As4Ca2GeSn [No. 82]
functional: PBEsol
me*: 1.77 m_e

K2O6RuTi [No. 225]
functional: OFR2
atomic volume: 12 Å³/atom